A substitutional Cd impurity at the In site (CdIn) in As2 B3 In1 P2 (space group No. 38) (25% Cd doping) was studied in hybrid DFT (HSE06), where its average DOS within approximately ±0.4 eV of the Fermi level equals 0.069 states/eV per atom. Pd1 Sb1 Ti6 (space group No. 200) was studied in DFT (r2SCAN), where its average DOS within approximately ±0.4 eV of the Fermi level equals 1.062 states/eV per atom, its arithmetic mean of the Voigt and Reuss shear moduli equals 66.21 GPa, its aggregate Young's modulus Y (VRH) equals 170.6 GPa, its C11 equals 235.2 GPa, its C12 equals 83.67 GPa and its C44 equals 60.50 GPa. Ag1 Pd1 Sn1 Zr1 (space group No. 216) was studied in SCAN, where its average DOS within approximately ±0.4 eV of the Fermi level equals 0.352 states/eV per atom. Within DFT (PBEsol), a neutral Zr-on-Zn antisite defect (ZrZn) in Ru1 Zn3 Zr2 (space group No. 166) (supercell of 24 atoms) is found to have an average DOS within approximately ±0.4 eV of the Fermi level of 0.834 states/eV per atom. hexagonal tungsten monocarbide was studied in vdW-DF2, where its average DOS within approximately ±0.4 eV of the Fermi level equals 0.161 states/eV per atom. A substitutional Ge impurity at the C site (GeC) (site 5 of 6) in C6 Hf1 Nb3 Ta2 (space group No. 156) (site fraction 1/24) was studied in DFT (r2SCAN), where its average DOS within approximately ±0.4 eV of the Fermi level equals 0.299 states/eV per atom. Within hybrid DFT (HSE06), ordered Ta₁.₅Nb₀.₅VC₃ (space group No. 99) is found to have an average DOS within approximately ±0.4 eV of the Fermi level of 0.333 states/eV per atom. Within hybrid DFT (HSE06), neutral interstitial Mg (Mgᵢ) in Ga9 La3 Mg2 (space group No. 12) (supercell of 28 atoms) is found to have an average DOS within approximately ±0.4 eV of the Fermi level of 0.252 states/eV per atom. Within DFT (PBEsol), a neutral Nb-on-Ag antisite defect (NbAg) in Ag1 Al1 Mo3 Nb3 (space group No. 146) (supercell of 32 atoms) is found to have an average DOS within approximately ±0.4 eV of the Fermi level of 0.991 states/eV per atom. La1 P1 S1 Y1 (space group No. 160) was studied in HISS, where its average DOS within approximately ±0.4 eV of the Fermi level equals 0.292 states/eV per atom. A substitutional Zr impurity at the Y site (ZrY) (14-fold site) in In2 Ni1 Y6 (space group No. 189) (site fraction 1/18) was studied in BLYP, where its average DOS within approximately ±0.4 eV of the Fermi level equals 1.329 states/eV per atom. Within r²SCAN+SOC, a neutral vacant Pt site (VPt) in Pd7 Pt2 (space group No. 189) (supercell of 27 atoms) is found to have an average DOS within approximately ±0.4 eV of the Fermi level of 1.519 states/eV per atom. Within DFT (PBEsol), Bi1 Ca5 Ir2 (space group No. 69) is found to have an average DOS within approximately ±0.4 eV of the Fermi level of 0.427 states/eV per atom. Within r²SCAN-L, KRuO3 (space group R-3m) is found to have an average DOS within approximately ±0.4 eV of the Fermi level of 0.378 states/eV per atom. A substitutional Sb impurity at the Sn site (SbSn) in Ni1 Sn1 Zr4 (space group No. 124) (site fraction 1/4) was studied in DFT (r2SCAN), where its average DOS within approximately ±0.4 eV of the Fermi level equals 1.052 states/eV per atom. Within DFT (r2SCAN), AgInGa5 (space group P4/mmm) is found to have an average DOS within approximately ±0.4 eV of the Fermi level of 0.338 states/eV per atom. Within DFT (r2SCAN), ordered Hf₀.₅Ti₁.₅IrAl₈ (space group No. 107) is found to have an average DOS within approximately ±0.4 eV of the Fermi level of 0.408 states/eV per atom and an enthalpy of mixing ΔH_mix from the P4/mmm end members Hf₂IrAl₈ and Ti₂IrAl₈ of 2.112 meV atom⁻¹. A substitutional Ta impurity at the Sc site (TaSc) (3-fold site) in P3 Sc4 Te1 (space group No. 194) (12.5% Ta doping) was studied in WC, where its average DOS within approximately ±0.4 eV of the Fermi level equals 0.339 states/eV per atom. Within DFT (PBEsol), a neutral Y-on-Ga antisite in Y3CuGa2Al3 (space group P31m) (27-atom cell) is found to have an average DOS within approximately ±0.4 eV of the Fermi level of 0.487 states/eV per atom. A substitutional Sn impurity at the As site (SnAs) in As1 Au1 N2 Ti4 (space group No. 187) (site fraction 1/4) was studied in DFT (PBEsol), where its average DOS within approximately ±0.4 eV of the Fermi level equals 0.591 states/eV per atom. Within DFT (LDA), a neutral Y vacancy (site 2 of 2) in Y8Si5As (space group I-4) (28-atom cell) is found to have an average DOS within approximately ±0.4 eV of the Fermi level of 0.462 states/eV per atom. As2 Au1 La1 Zn1 (space group No. 156) was studied in TASK, where its average DOS within approximately ±0.4 eV of the Fermi level equals 0.046 states/eV per atom. A substitutional Zn impurity at the Sn site (ZnSn) in Ir1 Ru1 Sn1 Ti1 (space group No. 119) (site fraction 1/8) was studied in hybrid DFT (HSE06), where its average DOS within approximately ±0.4 eV of the Fermi level equals 0.274 states/eV per atom. A neutral vacant vanadium site (Va_{V}) in Al1 C4 Ti1 V2 (space group No. 2) (supercell of 32 atoms) was studied in hybrid DFT (HSE06), where its average DOS within approximately ±0.4 eV of the Fermi level equals 0.183 states/eV per atom. Within r²SCAN+rVV10, a substitutional Si impurity at the S site (SiS) in 2H-niobium(IV) sulfide (space group No. 194) (site fraction 1/16) is found to have an average DOS within approximately ±0.4 eV of the Fermi level of 0.443 states/eV per atom. Within r²SCAN+rVV10, Hf3AlN (space group Cmcm) is found to have an average DOS within approximately ±0.4 eV of the Fermi level of 0.459 states/eV per atom. Within r²SCAN+rVV10, Y12Ni6Sn (space group Im-3) is found to have an average DOS within approximately ±0.4 eV of the Fermi level of 0.782 states/eV per atom. A substitutional Cd impurity at the Sn site (CdSn) in Bi1 Pd9 Sn2 (space group No. 123) (25% Cd doping) was studied in AM05 (remark: doubtful: the average over energy may be far from the value at the Fermi level itself, and can even change the other way), where its average DOS within approximately ±0.4 eV of the Fermi level equals 0.460 states/eV per atom. Neutral interstitial Ge (Geᵢ) in ordered YPt₂Ge₁.₅Si₀.₅ (space group No. 115) (supercell of 30 atoms) was studied in DFT (r2SCAN), where its average DOS within approximately ±0.4 eV of the Fermi level equals 0.335 states/eV per atom. Al1 Cu5 Hg2 (space group No. 69) was studied in DFT (PBEsol), where its average DOS within approximately ±0.4 eV of the Fermi level equals 0.246 states/eV per atom. A neutral vacant Al site (VAl) (next to 10 Al and 2 Ni) in nickel trialuminide (NiAl₃) (space group No. 47) (supercell of 32 atoms) was studied in DFT (PBEsol), where its average DOS within approximately ±0.4 eV of the Fermi level equals 0.397 states/eV per atom. A substitutional Pd impurity at the Ta site (PdTa) in theta-tantalum(III) nitride (space group No. 187) (25% Pd doping) was studied in BEEF-vdW, where its average DOS within approximately ±0.4 eV of the Fermi level equals 0.328 states/eV per atom.